First-principles data

r2SCAN gives W4CrFePtCu (space group P21/m) a ρ_calc of 15.55 g cm⁻³, an energy relative to competing phases of 94 meV per atom, a cohesive energy of 6.23 eV per atom and a DOS at the Fermi level of 0.58 per eV per atom.

r2SCAN+U gives CuRh2O3 (space group P3m1) a ρ_calc of 7.36 g cm⁻³ and a DOS at the Fermi level of 0.289 per eV per atom.

r2SCAN gives Ca2PtGeP4 (space group P1) a ρ_calc of 4.66 g cm⁻³, an energy relative to competing phases of 61 meV per atom and a cohesive energy of 4.30 eV per atom.

r2SCAN+rVV10 gives Mn2SBr2 (space group P-3m1) a ρ_calc of 4.47 g cm⁻³ and a cohesive energy of 3.75 eV per atom.

r2SCAN+U predicts that CrSbO4 (space group I41md) has a ρ_calc of 6.08 g cm⁻³ and an energy relative to competing phases of -120 meV per atom.

r2SCAN+rVV10 gives Sc4As3 (space group I4/mmm) a ρ_calc of 4.76 g cm⁻³, an energy relative to competing phases of 36 meV per atom, a cohesive energy of 5.10 eV per atom and a DOS at the Fermi level of 0.38 per eV per atom.

r2SCAN predicts that YZrIrO6 (space group Pc) has a ρ_calc of 7.03 g cm⁻³, an energy relative to competing phases of 74 meV per atom and a cohesive energy of 6.37 eV per atom.

r2SCAN predicts that SrCdAlF7 (space group P2/c) has a ρ_calc of 4.78 g cm⁻³, an energy relative to competing phases of 11 meV per atom and a cohesive energy of 4.84 eV per atom.

r2SCAN gives BaCo2SnN2 (space group P-1) a ρ_calc of 6.03 g cm⁻³, an energy relative to competing phases of 92 meV per atom, a cohesive energy of 4.31 eV per atom and a DOS at the Fermi level of 0.59 per eV per atom.

r2SCAN+rVV10 gives In2VAsSe6 (space group P21/m) a ρ_calc of 5.55 g cm⁻³, an energy relative to competing phases of 23 meV per atom, a cohesive energy of 3.55 eV per atom and a DOS at the Fermi level of 0.08 per eV per atom.

r2SCAN gives Sr3Mo2Al3 (space group Cmcm) a ρ_calc of 3.76 g cm⁻³ and a cohesive energy of 3.58 eV per atom.

Experimentally, V3Sb2 (Fe3Sn2 type, R-3m) has a density of 7.27 g/cm³ (X-ray density, X-ray diffraction). r2SCAN+rVV10 gives V3Sb2 (space group P21/m) (spin polarization neglected) a ρ_calc of 7.67 g cm⁻³, a cohesive energy of 4.23 eV per atom and a DOS at the Fermi level of 0.811 per eV per atom.

r2SCAN+U gives CuFeCrO3 (space group P-1) a ρ_calc of 5.41 g cm⁻³ and an energy relative to competing phases of 96 meV per atom.

r2SCAN+U gives Sr2Fe2O5 (space group Ima2) a ρ_calc of 4.98 g cm⁻³ and an energy relative to competing phases of -17 meV per atom.

r2SCAN+rVV10 predicts that Cd2BeTe3 (space group Cmc21) has a ρ_calc of 5.71 g cm⁻³, an energy relative to competing phases of 13 meV per atom and a cohesive energy of 2.83 eV per atom.

r2SCAN gives Cr5Te6 (space group P-31m) a ρ_calc of 6.30 g cm⁻³, an energy relative to competing phases of 11 meV per atom, a cohesive energy of 3.25 eV per atom and a DOS at the Fermi level of 0.33 per eV per atom.

r2SCAN gives MgSi3 (space group P21/m) (spin polarization neglected) a ρ_calc of 2.28 g cm⁻³, a cohesive energy of 3.92 eV per atom and a DOS at the Fermi level of 0.105 per eV per atom.

r2SCAN predicts that ScTa3N6 (space group Cm) has a ρ_calc of 8.25 g cm⁻³, an energy relative to competing phases of 93 meV per atom and a cohesive energy of 7.03 eV per atom.

r2SCAN gives Fe3Ni2N (space group C2/m) a ρ_calc of 7.84 g cm⁻³, an energy relative to competing phases of 113 meV per atom, a cohesive energy of 4.69 eV per atom and a DOS at the Fermi level of 0.71 per eV per atom.

r2SCAN+rVV10 gives Ni4AlPSe4 (space group P63mc) a ρ_calc of 5.84 g cm⁻³, an energy relative to competing phases of 29 meV per atom and a cohesive energy of 4.32 eV per atom.

r2SCAN gives ZnBeWMoN4 (space group Pm) a ρ_calc of 8.82 g cm⁻³, an energy relative to competing phases of 34 meV per atom and a cohesive energy of 5.41 eV per atom.

r2SCAN predicts that Mg3B6C8 (space group P63) has a ρ_calc of 2.36 g cm⁻³, an energy relative to competing phases of 44 meV per atom and a cohesive energy of 6.23 eV per atom.

r2SCAN+rVV10 predicts that Co5Al2Te3 (space group P63mc) has a ρ_calc of 7.25 g cm⁻³, an energy relative to competing phases of 75 meV per atom, a cohesive energy of 4.22 eV per atom and a DOS at the Fermi level of 0.42 per eV per atom.

r2SCAN predicts that Cr2WO7 (space group Cm) has a ρ_calc of 5.60 g cm⁻³, an energy relative to competing phases of 287 meV per atom, a cohesive energy of 5.43 eV per atom and a DOS at the Fermi level of 0.34 per eV per atom.